Computed values

BEEF-vdW gives a (101)-oriented V$_{3}$Mo$_{2}$Rh surface (P4/mmm) (8.6 Å film) a workfunction of 3.85 eV.
DFT (PBEsol) predicts that the (101) surface of FeIn2Se4 (I-42m) (5.1 Å film) has a workfunction of 4.89 eV.
HSE06 hybrid DFT gives the (110) surface of Sr3CaZn2 (P4/mmm) (5.5 Å film) a workfunction of 2.61 eV.
DFT-LDA predicts that a (001)-oriented CuPtSb surface (Cmce) (12.9 Å film) has a workfunction of 4.84 eV.
r2SCAN meta-GGA gives a (101)-oriented Cr$_{8}$Rh surface (I4/mmm) (8.1 Å film) a workfunction of 4.02 eV.
HSE06 hybrid DFT predicts that a (110)-oriented TaO surface (Pm$\bar{3}$m) (12.8 Å film) has a workfunction of 3.20 eV.
DFT (PBEsol) gives Al substituting for Sn in a sheet of SnPtSe4 (25% Al) a workfunction of 5.71 eV.
DFT-LDA predicts that a (100) film of Ti7Nb3 (about 13 Å thick (on the ordered crystal's own axes), with Ta for the outermost Ti) has a workfunction of 3.79 eV.
r2SCAN meta-GGA predicts that a (11$\bar{2}$0)-oriented Hf$_{4}$AlC$_{2}$Se surface (P$\bar{6}$m2) (6.6 Å film) has a workfunction of 3.46 eV.
HSEsol predicts that a (100) film of CaZn2GaAl (about 10 Å thick ({100} on the underlying tetragonal axes), with Sn for the outermost Al) has a workfunction of 4.08 eV.
rev-vdW-DF2 gives a freestanding sheet of ZrSeHI (R3m) (3 layers) (remark: doubtful) a workfunction of 2.96 eV.
DFT-LDA predicts that a (100)-oriented PdNi$_{4}$ surface (C2/m) (3.6 Å film) has a workfunction of 4.86 eV.
HSEsol gives the (100) surface of MnCo3 (I4/mmm) (3.5 Å film) a workfunction of 4.01 eV.
DFT-LDA gives P substituting for Te in a sheet of ScTeI (1 in 12) (remark: doubtful) a workfunction of 5.78 eV.
HSE06 hybrid DFT predicts that a (100)-oriented Fe$_{4}$Pt$_{2}$Pd$_{2}$Ni surface (C2/m) (5.4 Å film) has a workfunction of 4.31 eV.
r2SCAN meta-GGA predicts that a thin (0001)-oriented layer of La$_{2}$Pt$_{6}$Zn (about 12 Å thick (on the ordered crystal's own axes)) (remark: doubtful) has a workfunction of 4.75 eV.
mBEEF predicts that a (010) film of TiNiCu2 (about 8 Å thick (on the ordered crystal's own axes), with Pt for the outermost Cu) (remark: doubtful: the cells may differ in a second way, such as a distortion that only some of them made, so their differences needn't come from the stated change) has a workfunction of 4.85 eV.
r2SCAN meta-GGA gives a freestanding sheet of Cr$_{2}$Te$_{2}$BrI (remark: doubtful) a workfunction of 5.64 eV.
DFT (PBEsol) gives a (100)-oriented Sc$_{5}$HfN$_{4}$ surface (C2/m) (6.7 Å film) a workfunction of 2.82 eV.
DFT-LDA predicts that the (110) surface of ZrFeRhGa (F-43m) (8.6 Å film) has a workfunction of 4.27 eV.
DFT (PBEsol) gives a (10$\bar{1}$0)-oriented Ca$_{2}$MgRh$_{3}$ surface (P6$_{3}$/mmc) (4.7 Å film) a workfunction of 2.90 eV.
DFT-LDA gives a (110)-oriented Au$_{2}$Cu$_{8}$Ge surface (C2/m) (9.6 Å film) a workfunction of 4.95 eV.
SOGGA gives a (100)-oriented Ti$_{2}$Nb$_{5}$Mo surface (I4/mmm) (9.1 Å film) a workfunction of 4.55 eV.
DFT (PBEsol) gives the (10-11) surface of U2N3 (P-3m1) (8.3 Å film) a workfunction of 3.07 eV.
SOGGA predicts that a (010)-oriented Cr$_{2}$O$_{3}$ surface (Immm) (5.8 Å film) (remark: not the ground state) has a workfunction of 4.05 eV. Measurements on Cr2O3 (R-3c) find a work function of 5.8 eV (catalyst support, p-type).
optB88-vdW gives a (110)-oriented PtCuAl surface (F$\bar{4}$3m) (10.2 Å film) a workfunction of 4.77 eV.
r2SCAN meta-GGA gives a (10$\bar{1}$0)-oriented Sc$_{3}$Ru$_{3}$Ge$_{2}$Si surface (P$\bar{6}$2m) (12.0 Å film) a workfunction of 4.02 eV.
HSE06 hybrid DFT gives a (001)-oriented Fe$_{2}$Pt$_{2}$Ni$_{5}$ surface (C2/m) (12.5 Å film) a workfunction of 4.76 eV.
DFT (PBEsol) gives a (11-20) film of La2Rh (about 8 Å thick, with Y for the outermost La) a workfunction of 3.34 eV.
DFT-LDA gives a thin (110)-oriented layer of Zr$_{2}$Al$_{3}$ (about 9 Å thick ({210} on the underlying cubic axes), with Ga for the outermost Al) a workfunction of 3.93 eV.
MVS predicts that a (11$\bar{2}$0)-oriented Ta$_{2}$Mo$_{2}$CN surface (P$\bar{3}$m1) (9.3 Å film) has a workfunction of 3.78 eV.
DFT (PBEsol) gives a thin (001)-oriented layer of Ni$_{8}$Ga$_{2}$Sb (about 11 Å thick (on the ordered crystal's own axes), with Pt for the outermost Ni) a workfunction of 4.97 eV.